{"compound": "monoclinic ordered In0.5Al0.5P", "space_group": "Pm", "system": "Se-for-P substitution (Se_{P}) (site 1 of 6), substitution level 1/12", "method": "PET-OMAD-S (machine-learned potential)", "substitution energy [eV]": -0.39}